Task: estimate the DFT (PBEsol) result for NaNO2 (space group Imm2, #44) (under uniaxial strain of -1.6% in the [001] direction).
Answer: lowest optical-branch frequency at the BZ center (negative for an imaginary mode) 129.7 cm^-1, mean electronic dielectric constant ε_∞ 2.289 and long-wavelength refractive index n_∞ averaged over polarisation directions 1.513
In experiments on unstrained NaNO2 (orthorhombic, Imm2), the refractive index is 1.648 (at 589 nm, greatest principal value).

Q: What does LDA (VWN) give for α-ThSi2-type SrSi2?
A: The density of electronic states g(E) within roughly 0.2 eV on either side of the Fermi level is 0.279 states/eV per atom.